{"formula": "ordered AlP0.2Sb0.8", "sg": "No. 82", "xc": "r2SCAN", "m_h* (harmonic average over directions) [m_0]": 0.243}
{"formula": "potassium rubidium copper phosphide KRb2Cu3P2", "sg": "No. 166", "xc": "r²SCAN+rVV10", "m_h* (harmonic average over directions) [m_0]": 1.167}
{"formula": "cadmium zinc sulfide CdZn2S3", "sg": "No. 119", "case": "+2.25% biaxial strain in the (001) plane", "xc": "PBEsol", "m_h* (harmonic average over directions) [m_0]": 0.342, "total energy per atom referenced to zero strain [meV/atom]": 4.524, "average in-plane stress (σ_xx + σ_yy)/2 (tensile > 0) [GPa]": 1.582}
{"formula": "K2Rb2SeTe", "sg": "No. 160", "xc": "LDA", "remark": "doubtful", "m_h* (harmonic average over directions) [m_0]": 2.198}
{"formula": "InAl5P6", "sg": "P3m1", "xc": "MGGAC", "m_h* (harmonic average over directions) [m_0]": 0.459}
{"formula": "ZnSiN2", "sg": "R3m", "xc": "LMBJ", "m_h* (harmonic average over directions) [m_0]": 0.812}
{"formula": "ordered PbS0.2Te0.8", "sg": "No. 166", "xc": "r2SCAN", "m_h* (harmonic average over directions) [m_0]": 0.141}
{"formula": "InGa7Se6S2", "sg": "P3m1", "xc": "rVV10", "m_h* (harmonic average over directions) [m_0]": 0.128, "G_VRH [GPa]": 17.42, "Hill-averaged Young's modulus [GPa]": 44.11, "second-order elastic constant C11 [GPa]": 85.01, "second-order elastic constant C12 [GPa]": 24.79}
{"formula": "CuInSe2 (copper indium diselenide)", "sg": "No. 121", "xc": "MGGAC", "m_h* (harmonic average over directions) [m_0]": 2.430, "experimental value": "CuInSe2 (chalcopyrite, I-42d): hole mass 0.71 m_e (300 K)"}
{"formula": "indium gallium aluminum arsenide InGa2Al2As5", "sg": "No. 44", "xc": "r2SCAN", "m_h* (harmonic average over directions) [m_0]": 0.191, "G_VRH [GPa]": 42.01, "Hill-averaged Young's modulus [GPa]": 105.2, "VRH Poisson's ratio": 0.252, "Vickers hardness predicted by an empirical model [GPa]": 6.343}
{"formula": "Cu2In2S3Te", "sg": "No. 5", "xc": "r2SCAN", "m_h* (harmonic average over directions) [m_0]": 0.262}
{"formula": "CuZnHgBS4", "sg": "I-4", "xc": "mBJ", "m_h* (harmonic average over directions) [m_0]": 0.971}
{"formula": "LaSc2In2N5", "sg": "C2/m", "xc": "r2SCAN", "remark": "doubtful", "m_h* (harmonic average over directions) [m_0]": 0.646}
{"formula": "K2BaSrI6", "sg": "C2/m", "xc": "MS-B86bl", "m_h* (harmonic average over directions) [m_0]": 1.393}
{"formula": "InAl2As2Sb", "sg": "No. 8", "xc": "r2SCAN", "m_h* (harmonic average over directions) [m_0]": 0.182, "frequency of the highest optical mode at Γ in the computed cell [cm^-1]": 355.8}
{"formula": "Fr6Te2SeS", "sg": "P3", "xc": "r2SCAN", "m_h* (harmonic average over directions) [m_0]": 1.300, "frequency of the highest optical mode at Γ in the computed cell [cm^-1]": 365.0, "alloy formation enthalpy from the P-6 parent compounds Fr3TeSe and Fr3TeS [meV/atom]": 3.405}
{"formula": "Sr2CdC3N6", "sg": "C2/m", "xc": "TPSS", "m_h* (harmonic average over directions) [m_0]": 1.288}
{"formula": "GaAlPSb", "sg": "No. 24", "xc": "r²SCAN+SOC", "m_h* (harmonic average over directions) [m_0]": 0.186}
{"formula": "barium strontium vanadium oxide Ba2SrV2O8", "sg": "No. 166", "xc": "revTPSS", "m_h* (harmonic average over directions) [m_0]": 2.427}
{"formula": "Be2F3I", "sg": "No. 8", "xc": "r²SCAN+D3(BJ)", "remark": "doubtful", "m_h* (harmonic average over directions) [m_0]": 2.914}
{"formula": "CdAl4Sb4Te", "sg": "No. 160", "xc": "mBEEF", "m_h* (harmonic average over directions) [m_0]": 0.222}
{"formula": "Rb2SrSnS4", "sg": "I-42m", "xc": "r2SCAN", "remark": "doubtful", "m_h* (harmonic average over directions) [m_0]": 2.161}
{"formula": "rubidium thallium iodide RbTlI2", "sg": "No. 160", "xc": "LDA", "m_h* (harmonic average over directions) [m_0]": 1.388}
{"formula": "SnAs2Se4", "sg": "R-3m", "xc": "r2SCAN", "m_h* (harmonic average over directions) [m_0]": 0.234}